Calculated properties

compound  system  theory  remark  minimum segregation energy over all sites, relative to a substitutional site in bulk W (negative if bound) [eV]
Co segregated at the Σ9 (114)[1-10] symmetric tilt grain boundary in bcc W  solute concentration at the boundary of 1 atom/0.85 nm²  RPBE  the same calculation in r2SCAN missed its lab check  -1.40